- reaction Al(CH3)2Cl* → Al(CH3)Cl* + CH3* on Al-terminated RuAl(100) precovered with 2.5 Me-amd per nm², 1.61 nm² cell, Me-amd: N,N'-dimethylacetamidinate: r²SCAN+rVV10//rev-vdW-DF2 (remark: the same calculation in rev-vdW-DF2 missed its lab check on clean surfaces' barriers; the layer rearranges into a higher form than its reference, and a lower one may exist) forward barrier Ea,fwd, referenced to the adsorbed reactant 1.05 eV
- HCOOH* → CHOH* + O* on Ru(0001) at a TMM precoverage of 2.9 nm⁻², 1.02 nm² cell, tmm: trimethylenemethane: harmonic transition-state theory on rev-vdW-DF2 (remark: this method missed its lab check on clean surfaces' barriers; an adsorbed state may be short-lived; the barrier may be too high, as the path starts above the reactants' lowest state) log10 of the reverse rate constant in s⁻¹ at 300 °C, per site at unit coverages 2.5
- RuSi (Pm-3m), free-standing 2.27 nm thick (110) film, 11 atomic layers: r2SCAN electronic density of states at the Fermi energy, N(EF) 0.203 states/(eV atom)
- AlN, Os-for-Al substitution, charge +2, spin 1/2, about Cs symmetry, nucleus: N with 1 Os at 1.94 Å and 3 Al at 1.94 to 1.95 Å, 1.94 Å from the atom with the most spin: DD-PBE0 on HSE06 geometries isotropic ¹⁴N hfcc -0.70 MHz, axial part b of the ¹⁴N hyperfine interaction (A∥ = a_iso + 2b) 1.61 MHz, spin density integrated over the atom's Voronoi cell 0.018 electrons
- MgZn3Se4 (P-43m), Ge-for-Mg substitution, alloy with ordered site occupancies: DD-RSH-CAM (remark: a charge may not be stable) 300 K emission peak width (FWHM) for capture of a VBM hole by the +1 charge state 0.46 eV
- TiI adsorbed on Al-terminated Al3Ti(110) precovered with 10.7 C per nm², 1.4 nm² cell: rev-vdW-DF2 (remark: the surface itself rearranges; the layer has a lower arrangement that the search missed; may include a further rebuilding of the surface) adsorption-induced work function change -0.05 eV, highest harmonic wavenumber of the adsorbate 308 cm⁻¹
- C-on-O substitutional defect near the amorphous Al2O3/amorphous InGa3Zn2O8 heterointerface, depth in a-InGa3Zn2O8 = 5.9 Å, relative to interface 1: HSE06 (remark: one site in one model; one charge is only metastable; the glass itself may hold the carrier; includes a wider rearrangement of the stack; an unsure charge correction; this method missed its lab check) thermodynamic transition level ε(+6/+4) relative to the valence band maximum of amorphous InGa3Zn2O8 3.79 eV
- amorphous HfO2/amorphous InGaZnO4 heterostructure, interstitial H (charge +1; 6.8 Å into the amorphous InGaZnO4 from the interface; nearest its centre are H at 0.0 Å, O at 1.0 Å and O at 2.1 Å) in a stack: PBEsol on HSE06 geometries (remark: atoms' shifts narrowly missed their lab check; one small model of the interface) initial-state O 1s binding energy shift due to the defect, for a single atom 1.0 Å from the defect centre 0.95 eV, initial-state O 1s binding energy shift due to the defect, for a single atom 2.1 Å from the defect centre 0.16 eV, initial-state Zn 2p binding energy shift due to the defect, for a single atom 2.4 Å from the defect centre 0.23 eV, initial-state In 3d binding energy shift due to the defect, for a single atom 2.5 Å from the defect centre 0.10 eV, initial-state Zn 2p binding energy shift due to the defect, for a single atom 2.5 Å from the defect centre 0.41 eV, initial-state ΔBE(O 1s) due to the defect (avg. of 2 atoms, lower ΔBE of 2 site types 2.8 Å from defect center) 0.08 eV
- 2H-WSe2:S (P63/mmc, [S] = 6.7×10²⁰ cm⁻³, 2.08% of Se sites), bulk layered material, ordered neutral dopants, lattice constants fixed at pristine r2SCAN+rVV10 values, SOC neglected: HSE06 on r²SCAN+rVV10 geometries (remark: this method missed its lab check) calculated Eg(doped) − Eg(undoped), taken between host-like band edges 0.003 eV
- amorphous Ga-Zn oxide (Ga:Zn = 1:1), O atom (of a hydroxyl; neighbours Ga at 1.86 Å (which has 4 O), Zn at 1.95 Å (4 O); H at 0.973 Å; 0.97 Å from the defect) at interstitial H (charge +1; as a hydroxyl; nearest metals Ga at 2.4 Å, Zn at 2.6 Å, Zn at 2.9 Å, Ga at 3.2 Å and Zn at 3.2 Å), 1 eV broadening, energy scale calibrated to ZnO's measured peak: r²SCAN with a full core hole (remark: such values missed their lab check; a learned potential made the glass; includes a lasting rearrangement of the glass) X-ray absorption onset E_onset at the O K edge (0.25 Mb criterion) 534.40 eV, centroid energy of the O K-edge absorption spectrum between 528 and 548 eV 539.54 eV, O K-edge NEXAFS peak position (1st of 2) 537.6 eV, E_peak (O K-edge XAS, 2nd of 2 peaks) 546.0 eV
- nitrided SiO2/4H-SiC (polar faces), N atom (bonded to 3 Si at 1.72 to 1.73 Å; 4.5 Å from the defect's centre; 1.0 Å into the amorphous SiO2 from the interface at the Si face (0001) of 4H-SiC) at an O vacancy (charge 0; 3.9 Å into the amorphous SiO2 from the interface at the Si face (0001) of 4H-SiC) in a stack: r²SCAN ΔSCF on HSE06 geometries (remark: atoms' shifts narrowly missed their lab check; one small model of the interface) N 1s core-electron binding energy (CEBE) from the 4H-SiC VBM, with one-line calibration to experiment 396.38 eV
- CH3CHOH adsorbed on the (111) surface of iridium precovered with 1.9 hfac per nm², 1.61 nm² cell, hfac: hexafluoroacetylacetonate: optB88-vdW//rev-vdW-DF2 (remark: the same calculation in rev-vdW-DF2 missed its lab check on clean surfaces) E_form (ref. CH4(g), H2O(g), H2(g)) 1.07 eV
- α-cristobalite SiO2(101) slab bearing 4.9 single silanols (≡Si-OH) per square nanometer of surface, band of the torsion of OH bonded to Si (mixed with the bend of OH bonded to Al; one mode per cell) at the reacting site before the step Al-O-H* + Hf(NMe2)4 → Al-O-Hf(NMe2)3* + HNMe2 (earlier: AlMe3 monomer binds at O-H and loses Me as CH4, then H2O replaces the grafted group's Me with OH, releasing CH4 (twice)), 1.6 nm² supercell: r²SCAN+rVV10 (remark: not checked against measurements) per-cell infrared absorption intensity for light polarized normal to the surface 5.9 km/mol
- shorted metal-ferroelectric-metal structure of Pca2_1 Hf0.5Zr0.5O2(001) with W(110) as top and bottom electrodes, up-polarized monodomain film of 8 cation planes, chemically ordered, abrupt contacts, mismatch taken up by straining the bcc W, cubic fluorite as the zero of P, top contact with a complete La layer replacing the outermost cations and 1/2 O missing per cation replaced: LDA on r²SCAN+rVV10 geometries (remark: not checked against measurements) change in the top electron barrier on going from the stoichiometric to the off-stoichiometric interface -0.43 eV
- the transition state of the gas-phase protolysis Sc(MeCp)3 + HCOOH → Sc(HCOO)(MeCp)2 + MeCpH, singlet path; MeCpH: 1-methylcyclopentadiene: ωB97X-D3(BJ) magnitude of ν_imag 1377 cm⁻¹, Hirshfeld fragment charge (first reactant) 0.03 e
- gaseous Ti(C5Me5)H3⁻, doublet, anion of: trihydrido(pentamethylcyclopentadienyl)titanium: ωB97X-D3(BJ) shortest Ti–C bond length (central atom to ligand) 2.328 angstrom, max. central atom-ligand distance d(Ti-C) 2.439 angstrom, shortest Ti–H bond length (central atom to ligand) 1.798 angstrom, max. central atom-ligand distance d(Ti-H) 1.833 angstrom, smallest C5Me5-Ti-H angle 107 degrees, largest C5Me5-Ti-H angle 130 degrees